{"formula": "AlBN2", "sg": "P2", "xc": "DD-RSH-CAM", "calculated bandgap difference (lowest direct − fundamental, DD-RSH-CAM) [eV]": 0.30}